Computed values

PtNiCu2Al6 in Cm, (010) surface, 6.2 Å film by HSE06 hybrid DFT => work function 4.72 eV
tetragonal Rh3Sn in I4/mmm, (100) surface, 4.0 Å thin film by SCAN+rVV10 => work function 4.80 eV
tetragonal ZrIn2 in I41/amd, (001) surface, 13.6 Å thin film by r2SCAN meta-GGA => work function 3.85 eV
tetragonal TaPd in P4/nmm, (110) surface, 7.0 Å thin film by HSE06 hybrid DFT => work function 4.48 eV